At the HISS level, V_O with 2 N substituted for 2 adjacent O near the amorphous SiO2/amorphous InGaZnO4 interface (model 2) (d_int = 0.5 Å (in a-InGaZnO4, from interface #2)) (remark: one site in one model; involves a charge at which two N have bonded as N2 or its anion; the defect moves or rebonds away from this site; includes a wider rearrangement of the stack; an unsure charge correction; the same calculation in HSE06 missed its lab check) shows a Fermi level above the amorphous InGaZnO4 VBM at which charge states +5 and 0 have equal formation energy of 2.32 eV.